According to PBE0-D3(BJ)/SMD//B3LYP-D4 with no outer waters, the aqueous conversion of [Pb(C4H4O6)(H2O)] (distorted seesaw, singlet, ligand bound by 1 alcohol OH and 2 carboxyl O, protonated at alcohol O and coordinated alcohol O) to [Pb(C4H4O6)(H2O)3] (square pyramidal, singlet, ligand bound by 2 carboxyl O, protonated at alcohol O ×2) (balanced by liquid water; ligand, in any protonation state: L-tartrate) (remark: not checked against measurements) has a standard Gibbs energy change at 25 °C of 15.5 kJ/mol.
According to r²SCAN-D4/SMD//B3LYP-D4 with no outer waters, the aqueous conversion of [In(C2H6O7P2)(OH)(H2O)3] (octahedral, singlet, ligand bound by 2 phosphoryl O, protonated at alcohol O and phosphoryl O ×2) to [In(C2H6O7P2)(OH)(H2O)4] (octahedral, singlet, ligand bound by 1 phosphoryl O, protonated at alcohol O and phosphoryl O ×2) (balanced by liquid water; ligand, in any protonation state: 1-hydroxyethane-1,1-diphosphonate) (remark: not checked against measurements) has a standard Gibbs energy change at 25 °C of 19.0 kJ/mol.
At the LC-ωPBE-D3(BJ)/SMD//B3LYP-D4 with no outer waters level, the aqueous conversion of [SrF(OH)(H2O)6] (distorted dodecahedral, singlet) to [SrF(OH)(H2O)4] (trigonal prismatic, singlet) (reaction balanced with liquid water) (remark: not checked against measurements) shows a standard Gibbs energy change at 25 °C of 1.1 kJ/mol.
According to PBE0-D3(BJ)/SMD//B3LYP-D4 with no outer waters, the aqueous conversion of [NbO(O2)2(H2O)2]⁻ (roughly pentagonal bipyramidal, singlet, ligand bound by 4 O) to [Nb(O2)2(OH)2]⁻ (pentagonal pyramidal, singlet, ligand bound by 4 O) (balanced by liquid water; ligand, in any protonation state: peroxide) (remark: not checked against measurements) has a standard Gibbs energy change at 25 °C of -15.6 kJ/mol.
According to PBE0-D3(BJ)/SMD//B3LYP-D4 with no outer waters, the aqueous conversion of [VOCl2(H2O)3] (distorted octahedral, doublet) to [VOCl2(H2O)2] (square pyramidal, doublet) (reaction balanced with liquid water) (remark: not checked against measurements) has a standard Gibbs energy change at 25 °C of -3.8 kJ/mol.
At the PBE0-D3(BJ)/SMD//B3LYP-D4 with no outer waters level, the aqueous conversion of [MoO2F(OH)(H2O)2] (distorted octahedral, singlet) to [MoO2F(OH)] (tetrahedral, singlet) (reaction balanced with liquid water) (remark: not checked against measurements) shows a standard Gibbs energy change at 25 °C of 0.3 kJ/mol.
According to r²SCAN-D4/SMD//B3LYP-D4 with no outer waters, the aqueous conversion of [YF5(H2O)]²⁻ (octahedral, singlet) to [YF5]²⁻ (trigonal bipyramidal, singlet) (reaction balanced with liquid water) (remark: not checked against measurements) has a standard Gibbs energy change at 25 °C of 5.1 kJ/mol.
According to LC-ωPBE-D3(BJ)/SMD//B3LYP-D4 with no outer waters, the aqueous conversion of [La(H3SiO4)(H2O)7]²⁺ (square antiprismatic, singlet, ligand bound by 1 O, protonated at O ×3) to [La(H3SiO4)(H2O)8]²⁺ (capped square antiprismatic, singlet, ligand bound by 1 O, protonated at O ×3) (balanced by liquid water; ligand, in any protonation state: silicate) (remark: not checked against measurements) has a standard Gibbs energy change at 25 °C of 15.0 kJ/mol.
At the PBE0-D3(BJ)/SMD//B3LYP-D4 with no outer waters level, the aqueous conversion of [Sn(C6H5O7)(H2O)]⁻ (distorted seesaw, singlet, ligand bound by 1 alcohol O and 2 carboxyl O, protonated at carboxyl O) to [Sn(C6H5O7)]⁻ (trigonal pyramidal, singlet, ligand bound by 1 alcohol O and 2 carboxyl O, protonated at carboxyl O) (balanced by liquid water; ligand, in any protonation state: citrate) (remark: not checked against measurements) shows a standard Gibbs energy change at 25 °C of -10.7 kJ/mol.
At the r²SCAN-D4/SMD//B3LYP-D4 with no outer waters level, the aqueous conversion of [Al(C4H4O6)(H2O)4]⁺ (octahedral, singlet, ligand bound by 1 alcohol O and 1 carboxyl O, protonated at alcohol O and carboxyl O) to [Al(C4H4O6)(H2O)3]⁺ (octahedral, singlet, ligand bound by 1 alcohol OH and 2 carboxyl O, protonated at alcohol O and coordinated alcohol O) (balanced by liquid water; ligand, in any protonation state: L-tartrate) (remark: not checked against measurements) shows a standard Gibbs energy change at 25 °C of 10.8 kJ/mol.
According to LC-ωPBE-D3(BJ)/SMD//B3LYP-D4 with no outer waters, the aqueous conversion of [Mn(C2H7NO)(H2O)4]²⁺ (octahedral, sextet, ligand bound by 1 alcohol OH and 1 amine N, protonated at coordinated alcohol O) to [Mn(C2H7NO)(H2O)3]²⁺ (trigonal bipyramidal, sextet, ligand bound by 1 alcohol OH and 1 amine N, protonated at coordinated alcohol O) (balanced by liquid water; ligand, in any protonation state: ethanolamine) (remark: not checked against measurements) has a standard Gibbs energy change at 25 °C of 10.1 kJ/mol.
According to ωB97M-V/SMD//B3LYP-D4 with no outer waters, the aqueous conversion of [Ti(C6H5O7)(OH)(H2O)2] (distorted octahedral, singlet, ligand bound by 1 alcohol O and 2 carboxyl O, protonated at carboxyl O) to [Ti(C6H6O7)(OH)2(H2O)2] (octahedral, singlet, ligand bound by 1 alcohol O and 1 carboxyl O, protonated at carboxyl O ×2) (balanced by liquid water; ligand, in any protonation state: citrate) (remark: not checked against measurements) has a standard Gibbs energy change at 25 °C of 18.7 kJ/mol.
According to PBE0-D3(BJ)/SMD//B3LYP-D4 with no outer waters, the conversion of singlet distorted octahedral [CrO2Cl2(H2O)2] to singlet trigonal bipyramidal [CrO2Cl2(H2O)] in aqueous solution (reaction balanced with liquid water) (remark: not checked against measurements) has a standard Gibbs energy change at 25 °C of -7.0 kJ/mol.
According to ωB97M-V/SMD//B3LYP-D4 with 12 explicit outer waters and a learned potential's vibrations, the aqueous conversion of [In(CH3S)(H2O)5]²⁺ (octahedral, singlet, ligand bound by 1 thiol S) to [In(CH3S)(H2O)6]²⁺ (pentagonal bipyramidal, singlet, ligand bound by 1 thiol S) (balanced by liquid water; ligand, in any protonation state: methanethiolate) (remark: not checked against measurements; unsure by about 10 kJ/mol) has a standard Gibbs energy change at 25 °C of 27.0 kJ/mol.
According to r²SCAN-D4/SMD//B3LYP-D4 with no outer waters, the aqueous conversion of [Co(C2H4NO2)(H2O)4]⁺ (octahedral, quartet, ligand bound by 1 O on N and 1 carbonyl O, protonated at amide N) to [Co(C2H4NO2)(H2O)5]⁺ (octahedral, quartet, ligand bound by 1 O on N, protonated at amide N) (balanced by liquid water; ligand, in any protonation state: acetohydroxamate) (remark: not checked against measurements) has a standard Gibbs energy change at 25 °C of 24.7 kJ/mol.
At the LC-ωPBE-D3(BJ)/SMD//B3LYP-D4 with no outer waters level, the aqueous conversion of [MoO2(C2H3O2)(C2H4O2)(OH)(H2O)] (distorted octahedral, singlet, ligand bound by 2 carboxyl O, protonated at carboxyl O) to [MoO2(C2H3O2)(C2H4O2)(OH)] (octahedral, singlet, ligand bound by 3 carboxyl O, protonated at carboxyl O) (balanced by liquid water; ligand, in any protonation state: acetate) (remark: not checked against measurements) shows a standard Gibbs energy change at 25 °C of -13.8 kJ/mol.
According to LC-ωPBE-D3(BJ)/SMD//B3LYP-D4 with no outer waters, the aqueous conversion of [Ca(C6H5O7)(H2O)5]⁻ (dodecahedral, singlet, ligand bound by 1 alcohol OH and 2 carboxyl O, protonated at coordinated alcohol O) to [Ca(C6H5O7)(H2O)3]⁻ (octahedral, singlet, ligand bound by 1 alcohol OH and 2 carboxyl O, protonated at coordinated alcohol O) (balanced by liquid water; ligand, in any protonation state: citrate) (remark: not checked against measurements) has a standard Gibbs energy change at 25 °C of -9.2 kJ/mol.
According to ωB97M-V/SMD//B3LYP-D4 with no outer waters, the aqueous conversion of [Hf(HO2)(OH)(H2O)5]²⁺ (distorted dodecahedral, singlet, ligand bound by 1 O and 1 OH, protonated at coordinated O) to [Hf(HO2)(OH)(H2O)4]²⁺ (pentagonal bipyramidal, singlet, ligand bound by 1 O and 1 OH, protonated at coordinated O) (balanced by liquid water; ligand, in any protonation state: peroxide) (remark: not checked against measurements) has a standard Gibbs energy change at 25 °C of 3.4 kJ/mol.
At the PBE0-D3(BJ)/SMD//B3LYP-D4 with no outer waters level, the aqueous conversion of [Ta(H3SiO4)2(OH)3(H2O)] (distorted octahedral, singlet, ligand bound by 2 O, protonated at O ×6) to [TaO(H3SiO4)2(OH)(H2O)2] (octahedral, singlet, ligand bound by 2 O, protonated at O ×6) (balanced by liquid water; ligand, in any protonation state: silicate) (remark: not checked against measurements) shows a standard Gibbs energy change at 25 °C of 12.0 kJ/mol.
At the ωB97M-V/SMD//B3LYP-D4 with no outer waters level, the aqueous conversion of [Ru(NO3)(OH)(H2O)4] (octahedral, singlet, ligand bound by 1 O) to [Ru(NO3)(OH)(H2O)3] (octahedral, singlet, ligand bound by 2 O) (balanced by liquid water; ligand, in any protonation state: nitrate) (remark: not checked against measurements) shows a standard Gibbs energy change at 25 °C of 5.5 kJ/mol.
According to PBE0-D3(BJ)/SMD//B3LYP-D4 with no outer waters, the aqueous conversion of [NbOF4(H2O)]⁻ (distorted octahedral, singlet) to [NbOF4]⁻ (square pyramidal, singlet) (reaction balanced with liquid water) (remark: not checked against measurements) has a standard Gibbs energy change at 25 °C of 3.1 kJ/mol.
According to LC-ωPBE-D3(BJ)/SMD//B3LYP-D4 with no outer waters, the aqueous conversion of [RuF(OH)4(H2O)]⁻ (octahedral, triplet) to [RuF(OH)4]⁻ (trigonal bipyramidal, singlet) (reaction balanced with liquid water) (remark: not checked against measurements) has a standard Gibbs energy change at 25 °C of 24.2 kJ/mol.
At the PBE0-D3(BJ)/SMD//B3LYP-D4 with no outer waters level, the aqueous conversion of [Fe(NH2OH)2(H2O)4]²⁺ (octahedral, quintet, ligand bound by 2 O on N, protonated at amine N ×2) to [Fe(NH2OH)2(H2O)3]²⁺ (trigonal bipyramidal, quintet, ligand bound by 2 O on N, protonated at amine N ×2) (balanced by liquid water; ligand, in any protonation state: hydroxylamine) (remark: not checked against measurements) shows a standard Gibbs energy change at 25 °C of 4.2 kJ/mol.
At the r²SCAN-D4/SMD//B3LYP-D4 with no outer waters level, the aqueous conversion of [Hf(C2H4NO2)(OH)3(H2O)2] (distorted pentagonal bipyramidal, singlet, ligand bound by 1 O on N and 1 carbonyl O, protonated at amide N) to [Hf(C2H4NO2)(OH)3(H2O)] (octahedral, singlet, ligand bound by 1 O on N and 1 carbonyl O, protonated at amide N) (balanced by liquid water; ligand, in any protonation state: acetohydroxamate) (remark: not checked against measurements) shows a standard Gibbs energy change at 25 °C of -18.6 kJ/mol.
At the ωB97M-V/SMD//B3LYP-D4 with no outer waters level, the aqueous conversion of [YCl(OH)(H2O)6]⁺ (dodecahedral, singlet) to [YCl(OH)(H2O)4]⁺ (octahedral, singlet) (reaction balanced with liquid water) (remark: not checked against measurements) shows a standard Gibbs energy change at 25 °C of 5.7 kJ/mol.
At the ωB97M-V/SMD//B3LYP-D4 with 12 explicit outer waters and a learned potential's vibrations level, the aqueous conversion of [Mn(HO2)2(H2O2)(OH)(H2O)2] (octahedral, quintet, ligand bound by 2 O and 1 OH, protonated at O ×3 and coordinated O) to [Mn(HO2)3(H2O)3] (octahedral, quintet, ligand bound by 3 O, protonated at O ×3) (balanced by liquid water; ligand, in any protonation state: peroxide) (remark: not checked against measurements; unsure by about 10 kJ/mol) shows a standard Gibbs energy change at 25 °C of 5.0 kJ/mol.
According to ωB97M-V/SMD//B3LYP-D4 with no outer waters, the aqueous conversion of [MoO2(C6H5O2)2] (distorted octahedral, singlet, ligand bound by 2 phenolic O and 2 phenolic OH, protonated at coordinated phenolic O ×2) to [MoO(C6H4O2)(C6H5O2)(OH)] (octahedral, singlet, ligand bound by 3 phenolic O and 1 phenolic OH, protonated at coordinated phenolic O) (balanced by liquid water; ligand, in any protonation state: catecholate) (remark: not checked against measurements) has a standard Gibbs energy change at 25 °C of 7.6 kJ/mol.
At the ωB97M-V/SMD//B3LYP-D4 with no outer waters level, the aqueous conversion of [Pb(NH3)3(H2O)2]²⁺ (roughly square pyramidal, singlet) to [Pb(NH3)3]²⁺ (trigonal pyramidal, singlet) (reaction balanced with liquid water) (remark: not checked against measurements) shows a standard Gibbs energy change at 25 °C of -7.5 kJ/mol.
At the PBE0-D3(BJ)/SMD//B3LYP-D4 with no outer waters level, the aqueous conversion of [Mn(C3H4N2)(H2O)5]²⁺ (octahedral, sextet, ligand bound by 1 ring N, protonated at ring N) to [Mn(C3H4N2)(H2O)6]²⁺ (pentagonal bipyramidal, sextet, ligand bound by 1 ring N, protonated at ring N) (balanced by liquid water; ligand, in any protonation state: pyrazole) (remark: not checked against measurements) shows a standard Gibbs energy change at 25 °C of 28.5 kJ/mol.
At the LC-ωPBE-D3(BJ)/SMD//B3LYP-D4 with no outer waters level, the aqueous conversion of [Zr(C2H3O2)(OH)(H2O)6]²⁺ (dodecahedral, singlet, ligand bound by 1 carboxyl O) to [Zr(C2H3O2)(OH)(H2O)5]²⁺ (dodecahedral, singlet, ligand bound by 2 carboxyl O) (balanced by liquid water; ligand, in any protonation state: acetate) (remark: not checked against measurements) shows a standard Gibbs energy change at 25 °C of -22.6 kJ/mol.
At the r²SCAN-D4/SMD//B3LYP-D4 with no outer waters level, the aqueous conversion of [Fe(C6H5N3)(H2O)5]³⁺ (octahedral, sextet, ligand bound by 1 ring N, protonated at ring N) to [Fe(C6H6N3)(OH)(H2O)4]³⁺ (octahedral, sextet, ligand bound by 1 ring N, protonated at ring N ×2) (balanced by liquid water; ligand, in any protonation state: benzotriazole) (remark: not checked against measurements) shows a standard Gibbs energy change at 25 °C of 25.4 kJ/mol.
At the PBE0-D3(BJ)/SMD//B3LYP-D4 with no outer waters level, the aqueous conversion of [WO2(HPO4)(H2PO4)(OH)(H2O)]²⁻ (distorted octahedral, singlet, ligand bound by 2 phosphoryl O, protonated at phosphoryl O ×3) to [WO2(H2PO4)(PO4)(H2O)]²⁻ (octahedral, singlet, ligand bound by 3 phosphoryl O, protonated at phosphoryl O ×2) (balanced by liquid water; ligand, in any protonation state: phosphate) (remark: not checked against measurements) shows a standard Gibbs energy change at 25 °C of 14.4 kJ/mol.